Computed values

Formula & Symmetry & Case & Functional & Result \\
\hline
(1 1 1) L12 Ni$_3$Mn surface & Pm$\bar{3}$m, no. 221 & 8.1 Å film & DFT (PBEsol) & mean nearest-neighbour (NN) spacing 2.446 Å; geometric slab thickness excluding atomic radii 6.201 Å; closest atom–atom distance 2.440 Å \\
Au & Fm-3m & - & MS2 & density of states within about 0.4 eV of the Fermi energy 0.275 states/eV per atom \\
VTeSe & - & Ta on the vanadium site in a sheet, 8.33% Ta & DFT (LDA) & height difference Δz between the highest and lowest atoms 3.372 Å; ⟨d$_{NN}$⟩ (dopant site, 6-fold coordination) 2.644 Å; relative change in area per atom 0.798 % \\
In$_4$Se$_3$S & C2/m, no. 12 & atomically thin sheet, 1 layer & HSE06@PBE & calculated E$_g$^dir 2.447 eV \\